Computed values

the gas-phase dissociative electron attachment e⁻ + NiFCl → NiF + Cl⁻ was studied in ωB97M-V//ωB97X-D3(BJ) (remark: not checked against measurements), where its thermodynamic threshold (T = 0 K) equals 0.54 eV.
Within r2SCAN meta-GGA, interstitial H in amorphous In-Zn oxide (In:Zn = 1:5) (charge -1, with H bonded to Zn at 1.61 Å, Zn at 1.70 Å, and 2.33 Å from the nearest O) (remark: a learned potential made the glass; this method's wavenumbers just missed their lab check) is found to have a highest H vibrational frequency in the harmonic approximation of 1624 cm-1 and a net charge on H by Bader partitioning of -0.41 e.